Calculations on a (110)-oriented surface of Mn₂ZnAl in P4/mmm (3.8-Å-thick slab) with GGA-PBE yield an electronic density of states near the Fermi level (within about 0.2 eV) of 0.965 states/eV per atom, a spin polarization around the Fermi energy of -51.74 % and a highest spin moment of any atom of 3.382 μ_B.
With GGA-PBEsol, we obtain for the (001) surface of C49 TiSi2 in Cmcm (10.7 Å film) an electronic density of states near the Fermi level (within about 0.2 eV) of 0.321 states/eV per atom.